Computed values

Compound & Case & Method & Remark & Onset of the O K-edge absorption (where the cross-section reaches 0.25 Mb, with 1 eV broadening, calibrated to ZnO's measured peak, mean over the 3 sites where it's bonded to 3 In) [eV] & Onset of the O K-edge absorption (where the cross-section reaches 0.25 Mb, with 1 eV broadening, calibrated to ZnO's measured peak, mean over the 7 sites where it's bonded to 1 In and 2 Ga) [eV] & Onset of the O K-edge absorption (where the cross-section reaches 0.25 Mb, with 1 eV broadening, calibrated to ZnO's measured peak, mean over the 8 sites where it's bonded to 1 In, 1 Ga and 1 Zn) [eV] \\
\hline
amorphous InGaZnO4 & O atom (of those within 4 Å) whose 1s level changes most at an O vacancy (charge +2) & r2SCAN with a full core hole & such values missed their lab check; a learned potential made the glass; some sites include a lasting rearrangement of the glass & 531.15 & 532.21 & 531.67 \\